Calculated properties

Formula  Symmetry  System  Functional  Remark  Ionization potential [eV]
RbBrF2  R-3m  (11-20) surface, 4.6 Å film  r²SCAN  -  6.8
O3ScV  R-3  (11-20) surface plane, 10.3 Å thick film  HSE  -  4.2
Cd2SnS2Se  P3m1  (11-20) surface, 9.9 Å film  r²SCAN  -  4.8
Be2HgTe4Zn  P3m1  (11-20) surface plane, 6.3 Å thick film  HSE  -  5.9
SSb4Te5  -  isolated sheet  BLYP  doubtful  4.6
gallium nitride (GaN)  -  film, in (110) orientation,, around 8 angstroms thick, outermost gallium swapped out for scandium  r²SCAN  -  3.0
AsBaCu  P2_13  (001) surface plane, 6.6 Å thick film  HSEsol  -  3.1
BaBe2N2  I4/mcm  (101) surface, 9.3 Å film  GGA-PBEsol  -  3.3